DFT results

Calculations on Sr6AlFeO2 [Fm-3m] (-1% uniaxial strain along [111]) with r²SCAN (remark: doubtful: the cells may be in different spin or electronic states, so their differences needn't come from the stated change) yield an energy relative to the unstrained cell of -31.24 meV/atom.